Calculated properties

Formula, System, Theory, Remark, Result
unmodified ZrO2(001) in the monoclinic phase, "ordered monolayer of the sulfonic acid C18H38O3S (R-SO3H → RSO3* + H*, R = octadecyl, H* on a surface anion)", r2SCAN+rVV10 on rev-vdW-DF2 geometries, "not checked against measurements; the surface may rebuild to a lower form; a small difference, which magnifies errors; at one density or more, includes a rearrangement of the surface", "reaction energy per added molecule (on going from 2.48 to 3.73 per nm², negative if favourable) -4.7 eV"
bare α-Al2O3(1-102), "ordered monolayer of the thiol C18H38S (R-SH → RS* + H*, R = octadecyl, H* on a surface anion)", optB88-vdW on rev-vdW-DF2 geometries, "not checked against measurements; a small difference, which magnifies errors", "reaction energy per added molecule (on going from 2.74 to 4.11 per nm², negative if favourable) -4.1 eV"